Computed values

| compound | space group | functional | transverse speed of sound in a polycrystal [km/s] | elastic Debye temperature [K] |
|---|---|---|---|---|
| MgHg₂ZnTe₃S | Cm | PET-OMat-S (machine-learned potential) | 1.623 | 171.4 |
| Sc₆CoRu₃Ni₂ | I4mm | SevenNet-l3i5 (machine-learned potential) | 2.313 | 307.2 |
| AgInGa₄TeS₃Se₄ | Cm | SevenNet-0 (machine-learned potential) | 1.675 | 188.2 |
| LiCu₂VS₃Se | Cm | HSEsol | 1.992 | 237.0 |
| Ti3WN2 | Imm2 | PBEsol | 3.251 | 471.4 |
| SrTlClBr2 | P21/m | PBEsol | 1.176 | 121.8 |
| MgCd₂C₃N₆ | C2/m | PET-OMAD-S (machine-learned potential) | 2.446 | 356.5 |
| LaSc₂In₃Te₆ | Cm | PBEsol | 1.684 | 177.1 |
| BaAsBS₄ | C2/m | PBEsol | 1.568 | 180.9 |
| Ca₄Mg₄SnGe₃ | I4mm | MACE-MPA-0 (machine-learned potential) | 2.969 | 336.0 |
| LiCuSi₄P₆ | Cm | PET-MAD-S 1.6 (machine-learned potential) | 3.965 | 498.0 |
| HfVP | P6̄2m | PBEsol | 3.292 | 445.5 |